| Formula | Symmetry | Case | Functional | Remark | Result |
|---|---|---|---|---|---|
| ordered Ta0.5Nb0.5P2 | Cm, monoclinic | neutral nitrogen interstitial defect, 36-atom supercell, referenced to the pure elements | DFT-PBEsol | - | formation enthalpy 1.8 eV |
| (11-20) ordered KPbP0.5Sb0.5 surface | P3m1, trigonal | slab thickness = 8.9 Å | DFT-PBE | - | valence band maximum below the vacuum level 3.6 eV |
| ordered In0.25Ga0.75Se0.75S0.25 | P3m1, trigonal | neutral antisite sulfur on the selenium sublattice (site 1 of 3), 32-atom supercell, referenced to the pure elements | PBE+D3 | doubtful: it includes the strain energy of another functional's geometry | formation enthalpy -0.3 eV |
| 2H-silicon carbide | P63mc, hexagonal | neutral antisite carbon on the silicon sublattice, carbon-rich, 48 atoms/cell | DFT-r2SCAN | - | formation enthalpy 3.1 eV |
| FeTaO4 (iron(III) tantalate) | P21/c, monoclinic | (001) surface, slab thickness = 5.1 Å | DFT-r2SCAN | not the ground state | conduction band minimum below the vacuum level 5.4 eV |
| In3GaSe3S | P3m1 | Br substituting for Se (site 2 of 3), under -1.5% of biaxial strain in the (0001) plane (on the ordered crystal's own axes), 1 in 12 | PBE+D3(BJ) | doubtful: the moment doesn't fit the electron count, so bands are partly filled on this k-mesh | total spin moment ms of the cell 0.556 Bohr magnetons; maximum spin magnetic moment on a single atom 0.051 Bohr magnetons |
| (10-10) HfNb2Zr3C3N3 surface | P31m, trigonal | slab thickness = 4.8 Å | DFT-r2SCAN | doubtful: it includes the strain energy of another functional's geometry | γ_surf 2.9 J m⁻² |
| L12 Pt3Ni | - | neutral nickel vacancy defect, 32 atoms per supercell | DFT-r2SCAN | doubtful | total spin moment ms of the cell 1.904 Bohr magnetons |